DFT results

Compound	Space group	Case	Functional	Remark	Result
Os	P63/mmc	free-standing 0.43 nm thick (0001) film, 2 atomic layers, 300 K, current along [11-20]	PBEsol on rescaled r²SCAN geometries	not checked against measurements	ballistic conductance per unit width 9.42 G₀/nm; conductance per unit cross-section in the ballistic limit 1.70 ×10¹⁵ S/m²; bulk-normalized ballistic conductance per area 1.43; ratio of electrical conductivity to that of the bulk for a common constant relaxation time 1.07
tantalum arsenide	I4$_1$md	free-standing (112) slab, 1.12 nm thick,, 10-atomic-layer slab, asymmetrically terminated, topmost layer Ta, 300 K, J ∥ [1-10]	PBEsol on rescaled r²SCAN geometries	not checked against measurements; functionals differ widely on its moments	ballistic Landauer conductance per unit width at μ − E$_F$ = -0.2 eV 2.80 G₀/nm; ballistic Landauer conductance per unit width at μ − E$_F$ = -0.1 eV 4.29 G₀/nm; ballistic Landauer conductance per unit width at μ − E$_F$ = +0.1 eV 2.83 G₀/nm; ballistic Landauer conductance per unit width at μ − E$_F$ = +0.2 eV 2.36 G₀/nm
molybdenum disilicide	I4/mmm	free-standing (001) slab, 1.17 nm thick,, 9 atomic layers, Si termination top and bottom, bulk-truncated d$_{12}$(Si–Mo) = 1.29 Å, ordered H adatoms (9.7 nm⁻²) on the top face only, 300 K, I ∥ [110]	RPBE on rescaled r²SCAN geometries	not checked against measurements	ballistic conductance per unit width 5.68 G₀/nm; conductance per unit cross-section in the ballistic limit 0.372 ×10¹⁵ S/m²; bulk-normalized ballistic conductance per area 3.21; ratio of electrical conductivity to that of the bulk for a common constant relaxation time 2.06; ballistic conductance normalized to the clean-film value in the same crystallographic direction 1.51
tungsten disilicide	I4/mmm	free-standing (101) slab, 0.59 nm thick,, [010] transport at 300 K, 6 atomic layers, two Si-terminated surfaces with an as-cut outer Si–W interlayer distance of 0.99 Å	RPBE on rescaled r²SCAN geometries	not checked against measurements	ballistic Landauer conductance per unit width at μ − E$_F$ = -0.2 eV 6.29 G₀/nm; ballistic Landauer conductance per unit width at μ − E$_F$ = -0.1 eV 6.84 G₀/nm; ballistic Landauer conductance per unit width at μ − E$_F$ = +0.1 eV 4.70 G₀/nm; ballistic Landauer conductance per unit width at μ − E$_F$ = +0.2 eV 3.27 G₀/nm
Ta	Im-3m	free-standing 2.98 nm thick (100) film, 18 atomic layers, 300 K, current along [011]	RPBE on rescaled r²SCAN geometries	not checked against measurements	ballistic conductance per unit width 49.2 G₀/nm; conductance per unit cross-section in the ballistic limit 1.27 ×10¹⁵ S/m²; bulk-normalized ballistic conductance per area 0.753; ratio of electrical conductivity to that of the bulk for a common constant relaxation time 0.659
iridium	Fm-3m	free-standing (100) slab, 0.77 nm thick,, 4 atomic layers thick, [001] transport direction, T = 300 K	PBEsol + non-self-consistent spin-orbit coupling on rescaled r²SCAN geometries	not checked against measurements	ballistic Landauer conductance per unit width at μ − E$_F$ = -0.2 eV 15.8 G₀/nm; ballistic Landauer conductance per unit width at μ − E$_F$ = -0.1 eV 16.8 G₀/nm; ballistic Landauer conductance per unit width at μ − E$_F$ = +0.1 eV 17.6 G₀/nm; ballistic Landauer conductance per unit width at μ − E$_F$ = +0.2 eV 15.9 G₀/nm
Pt	Fm-3m	free-standing 2.94 nm thick (111) film, 13 atomic layers, 300 K, current along [10-1]	RPBE on rescaled PBEsol geometries	not checked against measurements	ballistic Landauer conductance per unit width at μ − E$_F$ = -0.2 eV 68.8 G₀/nm; ballistic Landauer conductance per unit width at μ − E$_F$ = -0.1 eV 72.3 G₀/nm; ballistic Landauer conductance per unit width at μ − E$_F$ = +0.1 eV 57.3 G₀/nm; ballistic Landauer conductance per unit width at μ − E$_F$ = +0.2 eV 47.7 G₀/nm
CoSi	P213	free-standing 0.44 nm thick (100) film, 8 atomic layers, both faces Co/Si-terminated and cut 1.32 Å above the next Co/Si layer, 300 K, current along the less conductive in-plane <100> axis	RPBE on rescaled r²SCAN geometries	not checked against measurements; functionals differ widely on its moments	ballistic Landauer conductance per unit width at μ − E$_F$ = -0.2 eV 1.92 G₀/nm; ballistic Landauer conductance per unit width at μ − E$_F$ = -0.1 eV 2.42 G₀/nm; ballistic Landauer conductance per unit width at μ − E$_F$ = +0.1 eV 2.72 G₀/nm; ballistic Landauer conductance per unit width at μ − E$_F$ = +0.2 eV 2.07 G₀/nm
RuSi	Pm-3m	free-standing 1.9 nm thick (100) film, 13 atomic layers, both faces Si-terminated, 300 K, current along [011]	PBEsol + non-self-consistent spin-orbit coupling on rescaled r²SCAN geometries	not checked against measurements	ballistic conductance per unit width 15.2 G₀/nm; conductance per unit cross-section in the ballistic limit 0.623 ×10¹⁵ S/m²; bulk-normalized ballistic conductance per area 1.45; ratio of electrical conductivity to that of the bulk for a common constant relaxation time 0.788
copper dialuminide	I4/mcm	free-standing (110) slab, 0.57 nm thick,, 5 atomic layers, Al termination on both faces, as-cut d$_{12}$ = 1.35 Å to the subsurface Al layer, ordered N overlayer on the top face, coverage 4.9 atoms nm⁻², T = 300 K, I ∥ [001]	RPBE on rescaled r²SCAN geometries	not checked against measurements	ballistic conductance per unit width 4.22 G₀/nm; conductance per unit cross-section in the ballistic limit 0.567 ×10¹⁵ S/m²; bulk-normalized ballistic conductance per area 0.502; ratio of electrical conductivity to that of the bulk for a common constant relaxation time 0.194; ballistic conductance normalized to the clean-film value in the same crystallographic direction 0.635
molybdenum	Im-3m	free-standing (110) slab, 0.67 nm thick,, 3 atomic layers thick, [1-1-1] transport direction, T = 300 K	DFT (r2SCAN)	not checked against measurements	ballistic conductance per unit width 13.4 G₀/nm; conductance per unit cross-section in the ballistic limit 1.56 ×10¹⁵ S/m²; bulk-normalized ballistic conductance per area 1.29; ratio of electrical conductivity to that of the bulk for a common constant relaxation time 1.06
TiSi2	Cmcm	free-standing 0.9 nm thick (010) film, 6 atomic layers, both faces Si-terminated and cut 1.99 Å above the next Ti layer, 300 K, current along [100]	PBEsol on rescaled r²SCAN geometries	not checked against measurements	ballistic Landauer conductance per unit width at μ − E$_F$ = -0.2 eV 10.8 G₀/nm; ballistic Landauer conductance per unit width at μ − E$_F$ = -0.1 eV 11.3 G₀/nm; ballistic Landauer conductance per unit width at μ − E$_F$ = +0.1 eV 8.64 G₀/nm; ballistic Landauer conductance per unit width at μ − E$_F$ = +0.2 eV 7.76 G₀/nm